{"compound": "CaY2F8", "space_group": "Fmm2, no. 42", "method": "r2SCAN", "electron Frohlich coupling": 4.39, "electron polaron binding [meV]": 236, "electron polaron mass [m_e]": 1.9, "hole Frohlich coupling": 22.2, "mean longitudinal polar phonon [meV]": 51}
{"compound": "orpiment (As2S3)", "method": "r2SCAN+rVV10 and r2SCAN", "electron Frohlich coupling": 0.838, "electron polaron binding [meV]": 28, "electron polaron mass [m_e]": 1.3, "hole Frohlich coupling": 0.963, "hole polaron binding [meV]": 32, "hole polaron mass [m_e]": 1.5}
{"compound": "SrLuCuS3", "space_group": "Cmcm, no. 63", "method": "r2SCAN", "electron Frohlich coupling": 1.62, "electron polaron binding [meV]": 51, "electron polaron mass [m_e]": 0.80, "hole Frohlich coupling": 1.95, "hole polaron binding [meV]": 62, "hole polaron mass [m_e]": 1.2}
{"compound": "chalcopyrite CuBS2", "method": "r2SCAN", "electron Frohlich coupling": 0.179, "electron polaron binding [meV]": 12, "electron polaron mass [m_e]": 0.46, "hole Frohlich coupling": 0.246, "hole polaron binding [meV]": 17, "hole polaron mass [m_e]": 0.82}